First-principles data

## ordered Mg1.5Zn0.5Cu (P4/mmm, #123)
r²SCAN results
enthalpy of formation: -0.1 eV atom⁻¹

## RbMgUTe3 (P21/m)
r²SCAN+rVV10 results
enthalpy of formation: -1.1 eV atom⁻¹

## Ca3Ni6GaB2 (R-3m, #166)
r²SCAN results
enthalpy of formation: -0.4 eV atom⁻¹

## La3CrSe6 (Pnnm, #58)
r²SCAN+rVV10 results
enthalpy of formation: -2.0 eV atom⁻¹

## Sc2PdIn (P4/mmm, #123)
r²SCAN results
enthalpy of formation: -0.7 eV atom⁻¹

## BaYF5 (P4/mmm, #123)
r²SCAN results
enthalpy of formation: -4.4 eV atom⁻¹

## LaY2In2 (P4/mbm, #127)
r²SCAN results
enthalpy of formation: -0.5 eV atom⁻¹

## Sc4O5 (I4/m, #87)
r²SCAN results
enthalpy of formation: -3.5 eV atom⁻¹

## CsTl2VCl6 (R-3)
r²SCAN+U+rVV10 results
enthalpy of formation: -1.5 eV atom⁻¹

## CaPtGa2Al (Imm2)
r²SCAN results
enthalpy of formation: -0.8 eV atom⁻¹

## TmAgSn (P63mc, #186)
r²SCAN results
enthalpy of formation: -0.6 eV atom⁻¹

## MnNi3Rh4 (Pmma, #51)
r²SCAN results
enthalpy of formation: -0.1 eV atom⁻¹

## EuNb6Cl18 (R-3)
r²SCAN+rVV10 results
enthalpy of formation: -1.8 eV atom⁻¹

## Pd5Si (Cm, #8)
r²SCAN results
enthalpy of formation: -0.3 eV atom⁻¹

## CuSn(NH3)2(OH)6 (P-1, #2)
r²SCAN+U+rVV10 results
enthalpy of formation: -0.9 eV atom⁻¹

## Ca2Cu4AuGe3 (P-4m2)
r²SCAN results
enthalpy of formation: -0.4 eV atom⁻¹

## AuIn8Sn2 (C2/m, #12)
r²SCAN results
enthalpy of formation: 0.0 eV atom⁻¹

## Y3GaTe2 (Immm, #71)
r²SCAN+rVV10 results
enthalpy of formation: -1.3 eV atom⁻¹

## Sc4ZrCu (P4/mmm, #123)
r²SCAN results
enthalpy of formation: 0.0 eV atom⁻¹

## Hf2PdZn2 (P4/mbm, #127)
r²SCAN results
enthalpy of formation: -0.4 eV atom⁻¹

## K4Cu3Br10 (I4/mmm)
r²SCAN+U+rVV10 results
enthalpy of formation: -1.1 eV atom⁻¹

## MgInNpCl6 (P-31c, #163)
r²SCAN+U results
enthalpy of formation: -2.0 eV atom⁻¹

## C-type CrP3O9 (Cc)
r²SCAN+U results
enthalpy of formation: -2.4 eV atom⁻¹

## Cs2Se5 (P212121, #19)
r²SCAN+rVV10 results
enthalpy of formation: -0.8 eV atom⁻¹